Calculated properties

Crystal; Symmetry; System; Method; Result; lab value
K2Pt5Cu43; P3, no. 143; -; DFT-r2SCAN; "density 8.95 g/cm³; energy above competing phases 28 meV/atom; cohesive energy 3.99 eV/atom; states at Fermi level 0.31 per eV per atom"; -
IrSi5P3; P1, no. 1; -; DFT-r2SCAN; "density 4.58 g/cm³; energy above competing phases 30 meV/atom; cohesive energy 4.90 eV/atom"; -
Bi2O3; P-1, no. 2; treated as non-magnetic; DFT-r2SCAN; "density 8.59 g/cm³; cohesive energy 3.87 eV/atom"; "Bi2O3 (bismite, P21/c): density 9200 kg/m³ (298 K); Bi2O3 (monoclinic, P21/c): cohesive energy 3.573 eV per atom (0 K)"
Li4Sc3Zr7Co8Cu3Sn6Sb4; Cm, no. 8; -; DFT-r2SCAN; "density 7.44 g/cm³; energy above competing phases 74 meV/atom; cohesive energy 4.45 eV/atom"; -
antiperovskite Ca3PN; Pnma, no. 62; -; DFT-r2SCAN; "density 2.63 g/cm³; energy above competing phases -104 meV/atom; cohesive energy 4.13 eV/atom"; -
ScHf2CN2; Pmma, no. 51; -; DFT-r2SCAN; "density 10.35 g/cm³; energy above competing phases 15 meV/atom; cohesive energy 7.47 eV/atom; states at Fermi level 0.16 per eV per atom"; -
Hf4ZnC2Bi2; R3m, no. 160; -; DFT-r2SCAN; "density 11.42 g/cm³; energy above competing phases 41 meV/atom; cohesive energy 5.81 eV/atom; states at Fermi level 0.33 per eV per atom"; -
NiIrAs2Se2; Pc, no. 7; -; DFT-r2SCAN; "density 8.85 g/cm³; energy above competing phases 27 meV/atom; cohesive energy 4.19 eV/atom; states at Fermi level 0.17 per eV per atom"; -
Ni2SbTe2; P63/mmc, no. 194; -; r2SCAN+rVV10; "density 7.88 g/cm³; energy above competing phases -29 meV/atom; cohesive energy 3.78 eV/atom; states at Fermi level 0.43 per eV per atom"; -
ScInSe2; R3m, no. 160; -; r2SCAN+rVV10; "density 5.26 g/cm³; cohesive energy 4.42 eV/atom"; -
Ba3Sr3Sc2Ir2O12; R32; -; DFT-r2SCAN; "density 6.91 g/cm³; energy above competing phases 32 meV/atom; cohesive energy 5.80 eV/atom"; -
Ba3Ag2Sc2O5Te2; I4/mmm, no. 139; -; DFT-r2SCAN; "density 6.33 g/cm³; energy above competing phases 19 meV/atom; cohesive energy 5.31 eV/atom"; -
Sr2HfGeO6; I4/m, no. 87; -; DFT-r2SCAN; "density 7.05 g/cm³; energy above competing phases 7 meV/atom; cohesive energy 6.17 eV/atom"; -
TlI-type AgCl; Cmcm; -; rev-vdW-DF2; "density 5.90 g/cm³; energy above competing phases 21 meV/atom"; AgCl (face centered cubic, Fm-3m): density 5.56 g/cm³
Ca2FeGaO6; P21/c; -; r2SCAN+U; "density 4.74 g/cm³; energy above competing phases 48 meV/atom"; -
Rb2NaCeF6; Fm-3m, no. 225; -; r2SCAN+U; "density 4.02 g/cm³; energy above competing phases 42 meV/atom"; -
Hf10SnO21; P-1, no. 2; -; DFT-r2SCAN; "density 9.62 g/cm³; cohesive energy 7.55 eV/atom"; -
HfZr4N; C2/c, no. 15; -; DFT-PBEsol; "density 8.00 g/cm³; energy above competing phases 26 meV/atom; states at Fermi level 0.73 per eV per atom"; -
Na2YF5; Cmcm, no. 63; -; DFT-r2SCAN; "density 3.61 g/cm³; energy above competing phases 95 meV/atom; cohesive energy 4.98 eV/atom"; -
Ba3Sc2Te2O12; P-4m2; -; DFT-r2SCAN; "density 5.91 g/cm³; cohesive energy 5.40 eV/atom"; -
Na7Be8GaCmO4(AsO4)7; C2; -; PBE0; "density 3.80 g/cm³; energy above competing phases 42 meV/atom"; -
SbO2F; P21/c, no. 14; -; r2SCAN+rVV10; "density 5.94 g/cm³; energy above competing phases -15 meV/atom; cohesive energy 4.14 eV/atom"; -
AgCuSnTe3; P21/m, no. 11; -; r2SCAN+rVV10; "density 7.15 g/cm³; energy above competing phases 84 meV/atom; cohesive energy 3.13 eV/atom; states at Fermi level 0.46 per eV per atom"; -
Cu3TiO4; C2/m, no. 12; -; DFT-r2SCAN; "density 5.30 g/cm³; energy above competing phases 34 meV/atom; cohesive energy 5.06 eV/atom"; -
LiAuF4; Cmc21; -; r2SCAN+rVV10; "density 6.08 g/cm³; cohesive energy 3.35 eV/atom"; -
MgBeF4; P3121; -; r2SCAN+rVV10; "density 2.46 g/cm³; energy above competing phases 116 meV/atom; cohesive energy 5.12 eV/atom"; -
LiZnSnSbO6; Pnn2, no. 34; -; r2SCAN+rVV10; "density 6.11 g/cm³; energy above competing phases 23 meV/atom; cohesive energy 4.52 eV/atom"; -
Ag11GaMoAs3Se16; Pm, no. 6; -; r2SCAN+rVV10; "density 5.87 g/cm³; energy above competing phases 92 meV/atom; cohesive energy 3.14 eV/atom; states at Fermi level 0.24 per eV per atom"; -
Pt4CuAl; Cm, no. 8; -; DFT-r2SCAN; "density 16.79 g/cm³; energy above competing phases 48 meV/atom; cohesive energy 5.54 eV/atom; states at Fermi level 0.59 per eV per atom"; -
Hf6BiN2; P-31m, no. 162; -; DFT-r2SCAN; "density 12.61 g/cm³; energy above competing phases 208 meV/atom; cohesive energy 6.33 eV/atom; states at Fermi level 0.72 per eV per atom"; -
KSc35As28Te14; P-3, no. 147; -; DFT-r2SCAN; "density 4.60 g/cm³; energy above competing phases 52 meV/atom; cohesive energy 4.71 eV/atom; states at Fermi level 0.16 per eV per atom"; -
Y6Mg6N4Se7Br2F2; C2/m, no. 12; -; DFT-r2SCAN; "density 4.67 g/cm³; energy above competing phases 54 meV/atom; cohesive energy 4.82 eV/atom"; -